DFT results

orthorhombic Pt₄AgTi₄Cu intermetallic in Pmm2, no. 25; r²SCAN; avg. distance from Ti to its 12 NNs: 2.802 angstrom